Calculations on a Rh$_{2}$NiZn$_{3}$(10-10) slab [P-3m1] (3.6 Å thick film) with DFT (PBEsol) yield a density of states N(E) averaged over approximately E$_{F}$ ± 0.2 eV of 1.468 states/eV per atom.
With DFT (PBEsol), we obtain for an AgCu$_{9}$(100) slab [C2/m] (12.1 Å thick film) a density of states N(E) averaged over approximately E$_{F}$ ± 0.2 eV of 0.328 states/eV per atom.
Calculations on a MnAuCuAl(110) slab [F-43m] (8.6 Å thick film) with TASK yield a density of states N(E) averaged over approximately E$_{F}$ ± 0.2 eV of 0.305 states/eV per atom and a highest spin moment of any atom of 4.385 μB.
Calculations on a MgTi$_{5}$N$_{6}$(010) slab [C2/m] (4.5 Å thick film) with HSE12s (remark: doubtful) yield a density of states N(E) averaged over approximately E$_{F}$ ± 0.2 eV of 0.223 states/eV per atom.